First-principles data

Within r2SCAN+rVV10, BaAg2MnAs2O8 in P-3 is found to have an E_f of -1.64 eV per atom.
Within hybrid DFT (HSE06), indium orthovanadate-V is found to have a calculated band-gap energy of 3.05 eV.
NiCdIn4 in I4/mcm was studied in DFT (r2SCAN), where its E_f equals -0.06 eV per atom.
Within RPBE, a (001)-oriented surface of Pt7ScCa2As3 in I-4m2 is found to have a DFT-RPBE adsorption energy E_ad of molecularly adsorbed O2 of -3.13 eV.
A neutral Tb vacancy in Tb2Ir2Hg in C2/c (Tb-rich) was studied in DFT (r2SCAN), where its E_form equals 3.98 eV.
Within DFT (r2SCAN), ZnHf2B2 in Cmmm is found to have a ρ_calc of 11.35 g cm⁻³, a signed distance to the hull of all other phases (positive above) of -8 meV atom⁻¹, an E_coh per atom of 6.06 eV per atom and a DOS at the Fermi level of 0.19 per eV per atom.
Within DFT (r2SCAN), SnTl2Sr3 in Cmmm is found to have an E_f of -0.58 eV per atom.
A (110)-oriented surface of IrMo2B2 in Pnnm was studied in DFT-PBEsol, where its workfunction equals 4.57 eV.
Ni6Pr12Sb in Im-3 was studied in r2SCAN+rVV10, where its shear modulus of elasticity equals 13 GPa and its tensile modulus equals 36 GPa.
AgLaO2 in R-3m was studied in r2SCANh, where its net magnetization equals 0.00 μB per atom.
Within r2SCAN+rVV10, CrRb2F8 in Pnma is found to have a shear modulus of elasticity of 11 GPa and a tensile modulus of 29 GPa.
Y3WB7 in Cmcm was studied in DFT (r2SCAN), where its elongation of the equilibrium crystal habit equals 1, its flatness of the Wulff construction equals 1.115, its fractional area of the dominant set of symmetry-equivalent faces on the Wulff polyhedron equals 34 %, its surface energy weighted by Wulff facet area fractions equals 2.13 J/m2, its energy of formation of a 5 nm nanocrystal equals -0.435 eV per atom and its particle sphericity from the Wulff construction equals 0.95.